DFT results

At the r²SCAN level, Zn₄Mg₃Sc [I4/mmm] shows a nearest neighbours (Mg–Zn) of 2.83 Å and a nearest neighbours (Sc–Zn) of 2.83 Å.

At the r2SCAN+rVV10 level, rock-salt BiSc shows a colour CIELAB (L*) of 74, a colour CIELAB (a*) of 1, a colour CIELAB (b*) of -1 and a colour CIELAB (C*) of 1.

At the r²SCAN level, Dy2Re3Si5 [P4/mnc] shows a mean Bader basin volume (Dy) of 15.6 Å³, a mean Bader basin volume (Re) of 19.5 Å³ and a mean Bader basin volume (Si) of 15.0 Å³.

According to r2SCAN+rVV10, Ra₅SiI₅ [C2/m] has a nearest neighbours (Ra–Si) of 3.29 Å and a nearest neighbours (Ra–I) of 3.57 Å.

According to r2SCAN+rVV10, Sb₂Se [C2/m] has an interband ε2 (3 eV) of 13 and an interband ε2 (5 eV) of 4.9.

At the r²SCAN level, the 99Ru Mössbauer effect in RuCrNb₂ [Fm3̄m] shows an isomer shift against Ru metal (Ru) of 0.20 mm/s and a quadrupole coupling (Ru) of 0.00 mm/s.

According to r2SCAN+rVV10 shifted to the HSE06 gap, ordered Cs₀.₅Rb₁.₅AgAs [Pm] has a refractive index at 589 nm (at 35° from c) of 2.68, a refractive index at 589 nm (at 51° from a) of 3.34 and a refractive index at 589 nm (along b) of 3.54.

At the r2SCAN shifted to the HSE06 gap level, AcCN₂F [Cmcm] shows a refractive index at long wavelengths of 1.93, an electronic permittivity of 3.74, a refractive index at 589 nm of 1.97, a birefringence at long wavelengths of 0.390, a birefringence at 589 nm of 0.429 and a Abbe number of 36.

According to r²SCAN, Mg₂La₆CO [Fm3̄m] has a mean Bader basin volume (La) of 29.9 Å³, a mean Bader basin volume (Mg) of 36.3 Å³, a mean Bader basin volume (C) of 18.1 Å³ and a mean Bader basin volume (O) of 14.0 Å³.

According to r2SCAN+rVV10, SrCaSn2As2 [P4mm] has a resistivity times mean free path along worst axis of 70.5 ×10⁻¹⁶ Ω m².

According to r²SCAN, ZrV5P3 [P21/m] has a plasma frequency of 2.14 eV, a rms Fermi velocity of 2.42 ×10⁵ m/s, a resistivity times mean free path of 28.6 ×10⁻¹⁶ Ω m², a lowest plasma frequency of 1.36 eV, a highest plasma frequency of 2.73 eV and a resistivity times mean free path along best axis of 18.8 ×10⁻¹⁶ Ω m².

According to r²SCAN, Pt₂ZrScSr [I4̄m2] has an electrons per atom (filled shells, Sc 3d) of 1.9, a band centre from the Fermi level (filled shells, Sc 3d) of -2.16 eV, an electrons per atom (filled shells, Zr 4d) of 3.2, a band centre from the Fermi level (filled shells, Zr 4d) of -2.24 eV, an electrons per atom (filled shells, Pt 5d) of 9.0 and a band centre from the Fermi level (filled shells, Pt 5d) of -3.87 eV.

At the r²SCAN level, V2PtGa [P4/mmm] shows an interband ε2 (0.5 eV) of 52, an interband ε2 (0.75 eV) of 22, an interband ε2 (1 eV) of 22, an interband ε2 (1.25 eV) of 28, an interband ε2 (1.5 eV) of 26 and an interband ε2 (2 eV) of 23.

According to r2SCAN + spin-orbit coupling, BaLu2Te4 [Pnma] has a valence spin splitting of 0.00 meV, a valence spin splitting coefficient α of 0.00 eV Å, a conduction spin splitting of 0.00 meV and a conduction spin splitting coefficient α of 0.00 eV Å.

According to r2SCAN+rVV10, Ba₂OSe [Pmn2₁] has an electrons per atom (filled shells, Ba 5p) of 5.9, a band centre from the valence band top (filled shells, Ba 5p) of -11.89 eV, an electrons per atom (filled shells, O 2p) of 5.4, a band centre from the valence band top (filled shells, O 2p) of -1.43 eV, an electrons per atom (filled shells, Se 4p) of 5.4 and a band centre from the valence band top (filled shells, Se 4p) of -1.06 eV.

According to r²SCAN, Rh₅Hf₄Ca [P4/mmm] has an interband ε2 (3 eV) of 9.9 and an interband ε2 (5 eV) of 11.